First-principles data

At the DFT-PBEsol level, K8NaLi3P4 (Imm2) shows an average distance between Li and its 3 nearest neighbours of 2.812 Å.